With DFT (LDA), we obtain for a cobalt-on-manganese substitution (Co_Mn) in Heusler MnRu2Sb (substituted fraction x = 1/8) a substitutional energy of 0.4 eV.
With optB88-vdW, we obtain for a germanium-on-indium substitution (Ge_In) (next to 4 As) in ordered InP0.5As0.5 (space group Pmn21) (substituted fraction x = 1/16) (remark: doubtful: it includes the strain energy of another functional's geometry) a substitutional energy of 0.8 eV.
With DFT-r2SCAN, we obtain for a hafnium-on-titanium substitution (Hf_Ti) in TiCoPtAl (space group I-4m2) (substituted fraction x = 1/8) a substitutional energy of 0.2 eV.
With MACE-MPA-0 (machine-learned potential), we obtain for a lead-on-gallium substitution (Pb_Ga) (site 3 of 5) in Rh3Ga5 (space group P-1) (substituted fraction x = 1/20) a substitutional energy of 1.8 eV.
Calculations on a silicon-on-arsenic substitution (Si_As) (site 3 of 5) in In6Ga2As5Sb3 (space group Pm) (substituted fraction x = 1/10) with DFT-HSE06 yield a substitutional energy of 1.6 eV.
With DFT-r2SCAN, we obtain for Nb substituting for Ti in ZrTiSe3Te (space group P3m1) (1 in 4) (remark: doubtful: it includes the strain energy of another functional's geometry) a substitutional energy of 1.2 eV.
Calculations on Bi substituting for S in Ag2HgSnS2Te2 (space group C2) (1 in 8) with MACE-MPA-0 (machine-learned potential) yield a substitutional energy of 1.0 eV.
Calculations on Li substituting for Zn (site 1 of 4) in Cd3HgZn4S8 (space group Pm) (1 in 8) with vdW-DF-cx (remark: doubtful: it includes the strain energy of another functional's geometry) yield a substitutional energy of 0.2 eV.
With SCAN, we obtain for Bi substituting for Te in Ge2SeTe (space group R3m) (1 in 7) (remark: doubtful: it includes the strain energy of another functional's geometry) a substitutional energy of 1.1 eV.
With TM, we obtain for a silicon-on-selenium substitution (Si_Se) in copper zinc tin selenide (Cu2ZnSnSe4) (space group I-42m) (substituted fraction x = 1/16) (remark: doubtful: it includes the strain energy of another functional's geometry) a substitutional energy of 2.2 eV.
With DFT (LDA), we obtain for a bismuth-on-silicon substitution (Bi_Si) (site 4 of 6) in Si8CGe7 (space group Pmm2) (substituted fraction x = 1/16) (remark: doubtful: it includes the strain energy of another functional's geometry) a substitutional energy of 1.5 eV.
With HSE06+D3(BJ), we obtain for a bromine-on-selenium substitution (Br_Se) (site 4 of 6) in HfZr3Se6Te2 (space group Cm) (substituted fraction x = 1/24) (remark: doubtful: it includes the strain energy of another functional's geometry) a substitutional energy of 0.0 eV.
Calculations on a strontium-on-lanthanum substitution (Sr_La) in CsRbLa2O4 (space group P-6m2) (substituted fraction x = 1/8) with DFT-HSE06 (remark: doubtful: it includes the strain energy of another functional's geometry) yield a substitutional energy of 4.7 eV.
Calculations on Zr substituting for Sr in SrPd4Ag (space group F-43m) (1 in 4) with DFT-HSE06 yield a substitutional energy of -0.3 eV.
Calculations on an arsenic-on-germanium substitution (As_Ge) in La2GeI2 (space group R-3m) (substituted fraction x = 1/7) with vdW-DF (remark: doubtful: it includes the strain energy of another functional's geometry) yield a substitutional energy of -1.6 eV.
With DFT-r2SCAN, we obtain for Ga substituting for Pt in MgScPtCu (space group F-43m) (1 in 8) (remark: doubtful) a substitutional energy of 1.2 eV.
Calculations on a niobium-on-hafnium substitution (Nb_Hf) in Ba3ScHf2O9 (space group P-3m1) (substituted fraction x = 1/4) with DFT-r2SCAN yield a substitutional energy of -0.6 eV.
With DFT-r2SCAN, we obtain for a gold-on-copper substitution (Au_Cu) (site 2 of 2) in BaCu3O4 (space group Cmmm) (substituted fraction x = 1/12) (remark: doubtful: it includes the strain energy of another functional's geometry) a substitutional energy of 1.0 eV.
Calculations on a gold-on-niobium substitution (Au_Nb) in A15 Nb3Ir (substituted fraction x = 1/24) with DFT-r2SCAN (remark: doubtful) yield a substitutional energy of 1.0 eV.
With optB88-vdW, we obtain for In substituting for Mg in Mg2YPd5 (space group I4/mmm) (1 in 8) (remark: doubtful: it includes the strain energy of another functional's geometry) a substitutional energy of 0.3 eV.
Calculations on a carbon-on-nitrogen substitution (C_N) (site 7 of 8) in ordered In0.125Ga0.875N (space group Pm) (substituted fraction x = 1/16) with PBEsol+D3(BJ) (remark: doubtful: it includes the strain energy of another functional's geometry) yield a substitutional energy of 4.0 eV.
Calculations on a cobalt-on-iron substitution (Co_Fe) in FeGa5 (space group I4/mcm) (substituted fraction x = 1/8) with BEEF-vdW (remark: doubtful: it includes the strain energy of another functional's geometry) yield a substitutional energy of -0.3 eV.
With SCAN, we obtain for an arsenic-on-nitrogen substitution (As_N) in Ga4Al2N3P3 (space group R3) (substituted fraction x = 1/6) (remark: doubtful: it includes the strain energy of another functional's geometry) a substitutional energy of 0.1 eV.
With PET-OMat-S (machine-learned potential), we obtain for a lead-on-indium substitution (Pb_In) (site 2 of 2) in In2Al4N5As (space group P3m1) (substituted fraction x = 1/8) a substitutional energy of 2.4 eV.